Simulation summary

terbium scandium antimonide (TbScSb) (P4/nmm) by r²SCAN+rVV10 -> number of electrons in occupied 5d states per Tb atom 2.3, occupied Tb 5d band center relative to the Fermi level -1.91 eV, number of electrons in occupied 3d states per Sc atom 1.9, occupied Sc 3d band center relative to the Fermi level -1.28 eV, number of electrons in occupied 5s states per Sb atom 1.5, occupied Sb 5s band center relative to the Fermi level -9.93 eV
strontium palladium silicide (Sr2Pd3Si5) (Ibam) by DFT-r2SCAN -> average Bader volume of Sr 17.1 Å³, average Bader volume of Pd 20.9 Å³, average Bader volume of Si 17.2 Å³
YAu intermetallic (Pnma) by DFT-r2SCAN -> volume-normalized absorption cross section of a small nanosphere in water (400–700 nm) 27 μm²/μm³, volume-normalized absorption cross section of a small nanosphere in water (700–1350 nm) 6.3 μm²/μm³
lanthanum iridium phosphide (LaIrP2) (R-3m) by DFT-HSE06 -> calculated Eg 0.00 eV
cesium sodium vanadium chloride (CsNaVCl6) (C2) by r²SCAN+U+rVV10 shifted to the HSE06 gap -> calculated absorption onset relative to the band gap 0.12 eV, lowest photon energy with direct absorption coefficient α_dir ≥ 10 μm⁻¹ 3.31 eV, absorption coefficient at 589 nm from direct transitions 0.00 per μm, ideal solar conversion efficiency of a 0.5 micron thick PV cell without phonon-assisted absorption 7.7 %
potassium gallium hydride (KGaH2) (Cmcm) by DFT-r2SCAN -> hole eff. mass (c direction) 0.098 mₑ, hole effective mass along [100] 32 mₑ
Ca2MgBi2 intermetallic (Cmc2_1) by r²SCAN+rVV10 -> n-type DOS effective mass 0.45 mₑ, conduction band effective density of states Nc at room temperature 7.6e+18 per cm³, energy distance from the lowest conduction band to the next 0.98 eV, hole effective mass 0.26 mₑ, density-of-states mass md* for holes 0.36 mₑ, NV (300 K) 5.3e+18 per cm³
ZrSn2Br8 (C2/m) by r²SCAN+rVV10 -> EFG Vzz (Zr) -8.78 ×10²¹ V/m², EFG asymmetry (Zr) 0.26, Zr quadrupolar coupling constant CQ (absolute value) 37.4 MHz, highest Zr NQR frequency 11.1 MHz, EFG Vzz (Sn) -13.1 ×10²¹ V/m², EFG asymmetry (Sn) 0.88